Computed values

- SrNi2F8 (I422): PBE+U total magnetic moment per atom 0.18 Bohr magnetons per atom
- Mg₂Zn₅S₇ (R3m): r2SCAN+rVV10 V/N 20.2 A^3/atom
- zirconium disulfide (P6₃mc), under biaxial strain of -0.5% in the (0001) plane: r2SCAN+rVV10 hole eff. mass (directional harmonic avg.) 0.813 m₀, strain energy per atom 0.641 meV per atom, avg. in-plane stress (+ = tension) -0.836 GPa
- SrCl2 (P-3m1): HSE06+D3 density 2.690 g cm⁻³, nearest-neighbor distance averaged over all atoms 2.905 Å, a-axis lattice constant 4.416 Å, shortest distance between strontium and a neighbouring atom 2.905 Å [measured: SrCl2 (Fm-3m): density 3.05 g/cm³ (288 to 298 K)]
- CdSn₂O₂Br₂ (C2/m): r2SCAN+rVV10 a-axis lattice constant 12.60 Å, length of lattice vector b 3.735 Å, c lattice constant 8.280 Å, density 5.708 g cm⁻³, nearest-neighbor distance averaged over all atoms 2.352 Å, conventional-cell β 126.0 degrees
- copper(II) selenide (I4/m): PBEsol density of electronic states g(E) within roughly 0.2 eV on either side of the Fermi level 0.345 states/eV per atom
- V₂CuAl₂Ga (I4/mmm): PBEsol density 5.931 g cm⁻³, nearest-neighbor distance averaged over all atoms 2.636 Å, a-axis lattice constant 3.754 Å, c lattice constant 22.98 Å, ⟨dNN⟩ (V site, 14-fold coordination) 2.844 Å
- Sr2Cu2ZnO2Se2 (I4/mmm): LDA ΔEf -1.70 eV per atom
- C₇H₈O₂Te (P1̄): PBEsol (remark: doubtful: it includes the strain energy of another functional's geometry) ΔEf -0.14 eV per atom
- Lu2ScO2 (I4/mmm), on the lattice of Lu2BiO2: r2SCAN density of electronic states g(E) within roughly 0.2 eV on either side of the Fermi level 1.080 states/eV per atom, second-order elastic constant C11 135.0 GPa, second-order elastic constant C12 92.19 GPa, second-order elastic constant C13 52.70 GPa, second-order elastic constant C33 28.77 GPa, second-order elastic constant C44 39.92 GPa
- Ta₂Ag₉Ni (I4/mmm), I4/mmm chemical order, 56% hetero-pairs: EAM (force field) V/N 17.2 A^3/atom
- BaAg₂SiTeS₂Se (P1): HSE06 (remark: doubtful: it includes the strain energy of another functional's geometry) ΔEf -0.88 eV per atom
- Cs3Rb2AuSbP (R3m): PET-OMAD-S (machine-learned potential) V/N 37.8 A^3/atom
- delafossite AgScO₂: SevenNet-l3i5 (machine-learned potential) second-order elastic constant C44 9.92 GPa, Poisson's ratio (Voigt–Reuss–Hill average) 0.379
- CsFeF₆ (R3̄): PBEsol V/N 17.0 A^3/atom
- Er2TeS (R-3m): PBEsol density 8.374 g cm⁻³, nearest-neighbor distance averaged over all atoms 2.845 Å, a-axis lattice constant 4.074 Å, c lattice constant 20.45 Å, ⟨dNN⟩ (Er site, 3-fold coordination) 2.781 Å
- Al₂SnSe (I4̄2d): LAK (remark: doubtful) hole eff. mass (directional harmonic avg.) 0.397 m₀
- Ru₅Sn₂Si (I4/mmm): PBEsol (remark: doubtful) ΔEf 0.00 eV per atom
- Mg₂MnWO₆ (P2₁/c), ferromagnetic (001) planes stacked antiferromagnetically: HSE06 calculated lowest direct bandgap 2.146 eV, maximum site-projected spin moment 4.522 μB
- VFe2Ni3 (P4/mmm): MACE-MPA-0 (machine-learned potential) (remark: without LO-TO splitting) top zone-centre optical mode 281 cm^-1
- TiCo₇ (P6̄m2), under biaxial strain of -0.75% in the (0001) plane: PBEsol (remark: doubtful) calculated bandgap 0.00 eV
- Fr3RbNa2BiAs (P3m1): PET-MAD-S 1.6 (machine-learned potential) ΔEf -0.43 eV per atom
- In₂AlP₂As (Cm): r2SCAN density 4.418 g cm⁻³, nearest-neighbor distance averaged over all atoms 2.450 Å, a-axis lattice constant 13.65 Å, length of lattice vector b 4.107 Å, c lattice constant 5.826 Å, conventional-cell β 115.1 degrees
- AlBiS (Cmc21), -1% biaxial strain in the (001) plane: MACE-MPA-0 (machine-learned potential) strain energy per atom 1.410 meV per atom, avg. in-plane stress (+ = tension) -0.831 GPa
- C₈H₈BrNSe₂ (P2₁), at p = 2 GPa: LDA average electron effective mass 1.74 m₀
- La3YSc2O6 (C2/m): r2SCAN a-axis lattice constant 6.650 Å, length of lattice vector b 11.51 Å, c lattice constant 6.645 Å, density 4.791 g cm⁻³, nearest-neighbor distance averaged over all atoms 2.153 Å, conventional-cell β 109.5 degrees
- MgScTi4Ni6 (I4/mmm): PBEsol density of electronic states g(E) within roughly 0.4 eV on either side of the Fermi level 1.039 states/eV per atom
- HgGe₂O₅ (P1̄): BLYP+D3(BJ) calculated lowest direct bandgap 1.340 eV
- GeSiO3 (Pm-3m): rev-vdW-DF2+U calculated bandgap 2.54 eV
- hexachlorobenzene (C₆Cl₆): GW (G0W0@r2SCAN) calculated lowest direct bandgap 6.045 eV
- Au₂InSn (R3̄m): MACE-MPA-0 (machine-learned potential) (remark: doubtful: it relaxed to a cell whose proportions differ from the given one's by over 8%) ΘD (elastic) 105.7 K
- wurtzite gallium arsenide, +5.4% shear deformation between [0001] and [11̄00]: TPSSh calculated bandgap 1.05 eV [measured: unstrained GaAs (F-43m): band gap 1.43 eV (bulk)]